Simulation summary

Q: What does PBEsol give for a Pb-on-Ru substitution in B2 RuTi (1 out of 16)?
A: The substitution energy is 3.14 eV.

Task: estimate the r2SCAN result for BiCa2PO6 [Cmc21, orthorhombic].
Answer: bulk modulus 73 GPa

Task: estimate the PBEsol result for ordered Ti2Ge0.5Si0.5 [P4/mcc, tetragonal].
Answer: formation energy -0.69 eV/atom

Task: estimate the PBEsol+DMFT result for a slab model of the (001) surface of manganese aluminum germanide MnAl2Ge (≈8-Å-thick layer with the outermost Al substituted by In, indices in the ordered crystal's lattice basis).
Answer: largest lasting moment of a d shell in the paramagnet 2.393 μB and largest instantaneous moment of a d shell 2.825 μB

Task: estimate the r2SCAN result for the (001) surface of CaZnSn [Pnma] (15.9 Å film) (remark: doubtful).
Answer: work function 2.46 eV

Task: estimate the HSE06 result for a neutral vacancy on the Ir sublattice in intermetallic LaHf2Ir2 [I4/mmm, tetragonal] (supercell of 25 atoms).
Answer: density of states within about 0.4 eV of the Fermi level 0.732 states/eV per atom

Q: What does PBEsol give for a slab model of the (110) surface of intermetallic PdAuIn2 (thickness ~12 Å, Ag replacing the outermost In atoms)?
A: The mean distance to the nearest neighbour is 2.719 Å, the height between the outermost atoms is 9.413 Å and the distance from a replaced site to the nearest atom of the rest of the film is 2.776 Å.

Task: estimate the r2SCAN result for the calcium palladium gallium germanide CaPdGa2Ge [I4mm, tetragonal].
Answer: density of states within about 0.2 eV of the Fermi level 0.292 states/eV per atom

Q: What does SevenNet-l3i5+D3(BJ) (machine-learned potential) give for a neutral Sb antisite on the P site (site 3 of 3) in AlGaPSb [Pm, monoclinic] (24-atom host supercell, chemical potentials taken from the elemental phases)?
A: The formation energy is 1.16 eV.

Task: estimate the HISS result for Re substituting for Ta in GdTaO4 [P2/c] (1 in 4) (remark: doubtful).
Answer: theoretical widest gap near the Fermi level 3.099 eV

Task: estimate the HSE06 result for a neutral vacancy on the C sublattice in Si5C [P-3m1, trigonal] (36-atom supercell, Si-rich conditions) (remark: doubtful: it includes the strain energy of another functional's geometry).
Answer: formation energy 1.66 eV

Q: What does LDA give for a sheet of AuInTe2 [Pccm] (4 layers)?
A: The theoretical smallest direct gap is 1.531 eV.

Q: What does r2SCAN give for PbCsIBr2 [Cmc21, orthorhombic]?
A: The electron effective mass is 0.57 m_e.

Q: What does r²SCAN+SOC give for the (100) surface of Ir2PdSi2 [P4/mbm] (7.0 Å film)?
A: The density of states within about 0.2 eV of the Fermi level is 0.471 states/eV per atom.

Q: What does PET-OMat-S (machine-learned potential) give for a neutral vacancy on the Ag sublattice (site 3 of 3) in intermetallic Ba6Ag5Ga [C2/m, monoclinic] (24-atom host supercell, chemical potentials taken from the elemental phases)?
A: The formation energy is 0.53 eV.

Task: estimate the PBEsol result for Mn substituting for Ni in NiAl2O4 [I41/amd] (1 in 4).
Answer: density of states within about 0.4 eV of the Fermi level 0.437 states/eV per atom, spin polarisation near the Fermi level -56.45 %, net spin moment of the cell 10.88 μB and largest spin moment on one atom 3.998 μB

Task: estimate the r²SCAN+D3(BJ)-ATM result for a Ta-on-Ti substitution in titanium selenide TiSe2 [C2/m, monoclinic] (1 out of 12).
Answer: density of states within about 0.4 eV of the Fermi level 0.343 states/eV per atom

Q: What does HSE06 give for Zr3TeSe5 [Cm, monoclinic]?
A: The theoretical band gap is 0.49 eV.

Task: estimate the PBEsol result for intermetallic Hf3Mn2Pd (110) [P4/mmm, tetragonal] (6.7 Å thick film).
Answer: magnetic moment 0.39 μB/atom

Q: What does HSE12s give for Al3Cu2CoZrHf2 (010) [Amm2, orthorhombic] (16.7 Å thick film)?
A: The density of states within about 0.2 eV of the Fermi level is 0.527 states/eV per atom.

Task: estimate the HSE12s result for Sn2GeSi [P21/m].
Answer: theoretical smallest direct gap 0.554 eV

Q: What does vdW-DF-cx give for neutral interstitial Li in ordered HfSe1.5Te0.5 [P2/m, monoclinic] (24-atom host supercell, chemical potentials taken from the elemental phases) (remark: doubtful: it includes the strain energy of another functional's geometry)?
A: The formation energy is -1.53 eV.

Q: What does r²SCAN-L give for intermetallic Ru2Al3 [I4/mmm, tetragonal]?
A: The density of states within about 0.4 eV of the Fermi level is 0.316 states/eV per atom.

Task: estimate the PBEsol result for the barium indium oxide BaIn2O4 [P21/m, monoclinic].
Answer: formation energy -2.02 eV/atom

Task: estimate the PET-OMat-S (machine-learned potential) result for intermetallic MnCo4 [I4/m, tetragonal].
Answer: volume 11.0 Å³/atom

Task: estimate the r2SCAN result for the (010) surface of iridium boride IrB [Pnma, orthorhombic] (5.7 Å thick film).
Answer: work function 5.06 eV

Q: What does vdW-DF-C09 give for MnLiNaI2Br2 [C2, monoclinic] (remark: doubtful: it includes the strain energy of another functional's geometry)?
A: The formation energy is -1.32 eV/atom.

Q: What does PBEsol give for K2AuCoO4 [Amm2]?
A: The volume is 18.4 Å³/atom.

Q: What does r²SCAN+rVV10 give for a neutral Al vacancy (site 1 of 3) in InGa3Al3N7 [R3m] (42-atom cell) (remark: doubtful: the moment doesn't fit the electron count, so bands are partly filled on this k-mesh)?
A: The theoretical widest gap near the Fermi level is 0.527 eV and the theoretical gap between filled and empty levels is 0.000 eV.

Task: estimate the PBEsol result for the manganese gallium oxide MnGa2O4 [C2/m, monoclinic] (remark: not the ground state; without LO-TO splitting).
Answer: highest zone-center phonon 614 cm-1

Q: What does HSE06 give for a neutral Se-on-In antisite in a sheet of InSb2Se (36-atom cell) (remark: doubtful)?
A: The work function is 5.56 eV.

Task: estimate the MS-PBEl result for a neutral vacancy on the Se sublattice (site 1 of 2) in WNbS3Se [P3m1, trigonal] (supercell of 48 atoms) (remark: doubtful: the cells may differ in a second way, such as a distortion that only some of them made, so their differences needn't come from the stated change).
Answer: density of states within about 0.4 eV of the Fermi level 0.400 states/eV per atom